Computed values

With r²SCAN+rVV10, we obtain for the etch step (*Ge)2(*GeH)Si(OH) + HF(g) + HF(g) → (*Ge)(*GeH)SiF(OH) + *GeH + HF(g) (HF breaking the Si-Ge back bond, with a second HF as the proton's relay) on (OH + H)/Si$_{0.5}$Ge$_{0.5}$(100) (one Si–OH and one Ge–H per dimer, alternate sides of the row) (Si center, neighbors before reaction O (1.66 Å), Ge (2.39 Å), Ge (2.39 Å) and Ge (2.46 Å), scission of the 2.39 Å bond, 1.22 nm² cell) (remark: one random arrangement of the alloy) a bond length d_Si–F in the product for the bond formed in the reaction of 1.61 Å and a bond length d_Ge–H in the product for the bond formed in the reaction of 1.54 Å.
Calculations on the etch step (*N)2(*NH)SiF + HF(g) → (*N)(*NH)SiF2 + *NH (HF breaking the Si-N back bond (to *N)) on amorphous Si3N4 with 4.3 F and 4.3 NH per nm² (at the Si that starts bonded to F at 1.59, N at 1.69, N at 1.80 and N at 1.84 Å, whose 1.80 Å bond breaks, 1.16 nm² cell) with r²SCAN+rVV10 (remark: a ligand bridges two atoms, which the equation doesn't show; its edge-sharing tetrahedra may be unusually reactive; one patch of a glass that a learned potential made; one site of one small amorphous model; the surface is metastable, as it has a lower form) yield a bond length d_Si–F in the product for the bond formed in the reaction of 1.63 Å and a bond length d_N–H in the product for the bond formed in the reaction of 1.02 Å.
With r²SCAN+rVV10, we obtain for the etch step (*Si)2(*SiCl)SiCl + ClF(g) → (*Si)2SiClF + *SiCl2 (ClF breaking the Si-Si dimer bond) on (2×1)-reconstructed Si(100) surface with each dimer atom capped by a single Cl (1.18 nm² slab model) (remark: the molecule's second half may instead land elsewhere or escape) a bond length d_Si–F in the product for the bond formed in the reaction of 1.63 Å and a bond length d_Si–Cl in the product for the bond formed in the reaction of 2.09 Å.